Calculations on an O atom (bonded to 2 In and 2 Zn at 1.99 to 2.28 Å) in a-InGaZnO (In:Ga:Zn = 2:1:3) (defect-free, quenched sample 4) with HSE06 on r²SCAN geometries (remark: such values missed their lab check; a learned potential made the glass) yield a quadrupole coupling C_Q of ¹⁷O of 2.89 MHz. With r²SCAN+rVV10, we obtain for the band of the O-C stretch of CH3 bonded to O (2 modes per cell) at the reacting site after the step O-H* + Si(nPr)(OMe)3 → O-Si(nPr)(OMe)2* + MeOH on α-cristobalite SiO2(101) slab bearing 4.9 single silanols (≡Si-OH) per square nanometer of surface (1.6 nm² cell) (remark: not checked against measurements; the product may have lower forms) an infrared intensity (per cell, field normal to the surface) of 200 km/mol. Calculations on the reaction Ti(N(CH3)2)2Cl2* → Ti(N(CH3)2)2Cl* + Cl* on Al-terminated Al3Ti(110) precovered with 2.9 CH3CH(CH2)CH3 per nm² (1.4 nm² cell) with r²SCAN+rVV10//rev-vdW-DF2 (remark: the same calculation in rev-vdW-DF2 missed its lab check on clean surfaces' barriers; the layer rearranges into a higher form than its reference, and a lower one may exist; the barrier may be too high, as the path starts above the reactants' lowest state; the search may have missed a lower arrangement of the layer) yield an activation barrier from the adsorbed reactant of 0.74 eV. With harmonic transition-state theory on RPBE//rev-vdW-DF2, we obtain for SiF3N(CH3)2(ads) → N(CH3)2(ads) + SiF3(ads) on HfSi(210) (Si termination, cell axes b < c < a) (remark: DFT didn't follow the whole path) a log10 of the backward rate constant in s⁻¹ (300 °C, per site at unit coverages) of 3.2 and a log10 of the reaction probability per collision from the gas (300 °C) of -12.2. Calculations on a wurtzite-type ZnO(0001) capacitor with C-terminated TaC(111) electrodes at zero bias (8 cation planes thick, rock-salt TaC strained to fit the film, abrupt single-domain model) with RPBE on r²SCAN+rVV10 geometries (remark: the same calculation in r2SCAN+rVV10 missed its lab check; carriers spilled into the film in r2SCAN+rVV10, so barriers and fields reflect a pinned band edge, not the interface; includes any change in the interface's bonding) yield a change in the electron barrier on polarization switching (pointing away from the electrode minus toward it) of -1.65 eV. Calculations on the sixth intermediate in the aqueous cleavage of the Si-N bond of Si(NH2)2(OH)-N(SiH3)2 (a cluster model of silicon nitride) by HF with H3PO4 (3 further explicit waters, etchant at 1 mol/L, its parts already together, associative path; at this point: adduct) with ωB97M-V/SMD//B3LYP-D4 yield a Si-N Wiberg bond order (bond to the leaving group) of 0.43, an intrinsic atomic orbital charge on the central Si of 1.80 e, an intrinsic atomic orbital charge on the leaving N of -1.09 e and a Si-F Wiberg bond order (new bond) of 0.49. Calculations on an O atom (neighbours Zn at 1.93 Å (which has 4 O), Zn at 1.94 Å (4 O), Zn at 1.99 Å (4 O), Zn at 2.00 Å (4 O)) in amorphous indium zinc oxide with an atomic In:Zn ratio of 1:2 (defect-free, quenched sample 6, 1 eV broadening, energy scale calibrated to ZnO's measured peak) with r²SCAN with half a core hole (remark: not checked against measurements; a learned potential made the glass) yield a peak cross-section of the O K-edge absorption (the only peak) of 1.25 Mb. With TASK, we obtain for interstitial H near the interface of HfO2 on GaN(0001) (3.9 Å into the amorphous HfO2 from interface 1, the Ga face, (0001), of GaN against HfO2, bonded to 1 O at charge +1, bonded to 3 Hf at charge -1) (remark: one site in one model; one charge is only metastable; includes a wider rearrangement of the stack; its depth differs with its charge; the same calculation in HSE06 missed its lab check) a transition level above valence band of GaN (+1/-1) of 3.27 eV.